DFT results

| crystal | symmetry | functional | remark | theoretical electronic band gap [eV] |
|---|---|---|---|---|
| NdOsB4 | Pbam, orthorhombic | r²SCAN | 4f levels left out | 0.0 |
| Gd3Si2O6Cl5 | C2/m | HSE | - | 6.2 |